Computed values

At the ωB97M-V//PBE0-D3(BJ) level, the gas-phase reaction Sn(NEtMe)2 → Sn(NHMe)(NEtMe) + C2H4 (remark: not checked against measurements) shows an enthalpy of reaction at 298 K of 70.2 kJ mol⁻¹, a G(products) − G(reactants) at 298 K and 1 bar of 17 kJ mol⁻¹, a G(products) − G(reactants) at 500 K and 1 bar of -20 kJ mol⁻¹ and a G(products) − G(reactants) at 700 K and 1 bar of -57 kJ mol⁻¹.